First-principles data

When indium-site aluminum (Al_In) (site 1 of 3) in In3Ga2N5 (Cm, no. 8) (1/9 substitution) is calculated with GGA-PBEsol, the lattice constant a is 11.17 angstrom, the lattice parameter b is 3.346 angstrom, the c-axis length is 8.222 angstrom, the mean dopant–neighbour distance over the 4 closest atoms is 1.918 angstrom and the atomic volume change ΔΩ/Ω0 is -2.590 %.

When a neutral oxygen monovacancy (V_O) (3-fold site) in NaLiTaNbO6 (R3, no. 146) (40-atom supercell, elemental reference states) is calculated with LDA (remark: doubtful: it includes the strain energy of another functional's geometry), the energy of formation is 6.85 eV.